Calculated properties

We ran MN15-L on HCoOCl in P6_3mc (spins up-down-up-down) and found that its magnetic moment is 0.00 Bohr magnetons per atom.